DFT results

formula & case & method & remark & layer-projected DOS at the Fermi energy, cation layer 7 [per eV per cation] & layer-projected DOS at the Fermi energy, cation layer 8 [per eV per cation] \\
\hline
short-circuited Pt(111)/wurtzite Al$_{0.67}$Sc$_{0.33}$N(0001)/Pt(111) capacitor & 8 cation planes thick, ordered alloy with zigzag chains of the rarer cation, fcc Pt strained to fit the film, abrupt single-domain model, with Ga in place of all the outermost cations at its top interface, polarized away from the top interface, planes counted from the interface that the polarization points away from & r2SCAN+rVV10 & not checked against measurements & 0.0091 & 0.017 \\
a shorted capacitor of wurtzite Al0.67Sc0.33N (0001) between Ru(0001) electrodes & 8 cation planes thick, ordered alloy with zigzag chains of the rarer cation, hcp Ru strained to fit the film, abrupt single-domain model, with 2/3 N added for each outermost cation at its top interface, polarized away from the top interface, planes counted from the interface that the polarization points away from & r2SCAN+rVV10 & not checked against measurements & 0.014 & 0.052 \\
MFM capacitor at V = 0 (film: Pca21 ZrO$_{2}$ (001), both electrodes: TiN (111) with Ti termination) & 8 cation planes thick, rock-salt TiN strained to fit the film, abrupt single-domain model, polarization counted from cubic fluorite, with 1 O removed for each outermost cation at its top interface, polarized away from the top interface, planes counted from the interface that the polarization points away from & r2SCAN+rVV10 & not checked against measurements & 0.081 & 0.35 \\
shorted metal-ferroelectric-metal structure of Pca2_1 Hf$_{0.5}$Zr$_{0.5}$O$_{2}$(001) with Ru(0001) as top and bottom electrodes & 8 cation planes thick, ordered alloy, hcp Ru strained to fit the film, abrupt single-domain model, polarization counted from cubic fluorite, polarized from bottom to top, with one O vacancy in the outermost layer at the top interface, one per 79 Å², neutral cell, planes counted from the interface that the polarization points away from & r2SCAN+rVV10 & not checked against measurements; the electrode is strained by up to 5.9% & 0.0073 & 0.16 \\
shorted Al$_{0.86}$Sc$_{0.14}$N thin-film capacitor (wurtzite structure, (0001) orientation) with MoN(0001) electrodes terminated by nitrogen & 8 cation planes thick, ordered alloy with zigzag chains of the rarer cation, NiAs-type MoN strained to fit the film, abrupt single-domain model, planes numbered from the interface P points away from & r2SCAN+rVV10 & not checked against measurements; an electrode reconstructed & 0.0025 & 0.0031 \\
shorted metal-ferroelectric-metal structure of Pca2_1 ZrO$_{2}$(111) with Ru(0001) as top and bottom electrodes & 8 cation planes thick, hcp Ru strained to fit the film, abrupt single-domain model, polarization counted from cubic fluorite, planes counted from the interface that the polarization points away from & r2SCAN+rVV10 & not checked against measurements & 0.0055 & 0.11 \\
a shorted capacitor of polar (Pca21) ZrO2 (001) between O-ended RuO2(100) electrodes & 8 cation planes thick, rutile RuO2 strained to fit the film, abrupt single-domain model, polarization counted from cubic fluorite, polarized from bottom to top, with one O moved from the film's outermost layer into the electrode at the bottom interface, one per 80 Å², neutral cell, planes counted from the interface that the polarization points away from & r2SCAN+rVV10 & not checked against measurements; an electrode reconstructed; the film's middle turned into the tetragonal phase & 0.0021 & 0.039 \\
shorted metal-ferroelectric-metal structure of Pca2_1 ZrO$_{2}$(001) with W(110) as top and bottom electrodes & 8 cation planes thick, bcc W strained to fit the film, abrupt single-domain model, polarization counted from cubic fluorite, with 1/2 O removed and 1/2 N added for each outermost cation at its top interface, polarized away from the top interface, planes counted from the interface that the polarization points away from & r2SCAN+rVV10 & not checked against measurements & 0.0071 & 0.18 \\